Calculations on Zn$_2$La$_2$AsSbO$_2$ in P4mm, No. 99 with GAM yield a hole effective mass (harmonic mean over directions) of 0.310 m_0, a Voigt–Reuss–Hill shear modulus of 27.08 GPa, an aggregate Young's modulus Y (VRH) of 69.13 GPa, a single-crystal elastic constant C11 of 124.7 GPa and a single-crystal elastic constant C12 of 23.49 GPa.